When BaH2CdO2Cl2 [P3m1] is calculated with r2SCAN, the volume is 18.0 A^3/atom.